DFT results

crystal; space group; functional; calculated band-gap energy [eV]
Si2B2O7; P21/c; HSE06; 8.49
tetragonal Zn3PdO4; P42/mmc, no. 131; r2SCAN; 0.44
hexagonal Mo4Co3; P6/mmm, no. 191; r2SCAN; 0.00
monoclinic KPbBiTeO6; P2, no. 3; HSE06; 2.55
monoclinic Cu23ZnAs7PoS32; Cm, no. 8; r²SCANh; 0.67
LiRhZnSi; F-43m; r2SCAN; 0.00
BaMg3GeN4; I4/m; HSE06; 3.22
RbAlW2O8; P-3m1; DD-r²SCANH with spin-orbit coupling; 8.38